DFT results

Task: estimate the HSE06 result for interstitial C near the interface of nitrided SiO2 on the polar faces of 4H-SiC (0.6 Å into the amorphous SiO2 from interface 2, the C face, (000-1), of 4H-SiC against nitrided SiO2, bonded to 1 C + 1 O at charge +2, bonded to 1 C + 1 O + 1 Si at charge -2) (remark: one site in one model; one charge is only metastable; includes a wider rearrangement of the stack; this method missed its lab check).
Answer: optical charge-transition level from charge +1 to 0, relative to the 4H-SiC VBM 0.78 eV, ionic relaxation energy in charge state 0 after a vertical transition from charge state +1 0.80 eV and mass-weighted atomic displacement on charge capture or emission, ΔQ (+1/0) 1.3 amu^½ Å